Simulation summary

- aqueous cleavage of the Si-N bond of Si(NH2)2-NH in the ring Si(NH2)2NH(SiH2NH) (a cluster model of silicon nitride) by water, 3 further explicit waters, in pure water, a second alternative to the lowest path found, associative path: ωB97M-V/C-PCM//B3LYP-D4 (remark: this method missed its lab check; ωB97M-V's Si-N barriers are far below those from measured etch rates) free energy of activation ΔG_act (25 °C, max. rise from reactants or any prior minimum) 81.7 kJ mol⁻¹
- homogeneous gas-phase protolytic reaction between SiHCl3 and HN(CH3)2 producing SiCl3N(CH3)2 and H2: r2SCAN-D4//ωB97X-D3(BJ) (remark: the same calculation in ωB97M-V missed its lab check on activation energies) ΔH‡(298 K) relative to separated reactants on the singlet surface 105.3 kJ mol⁻¹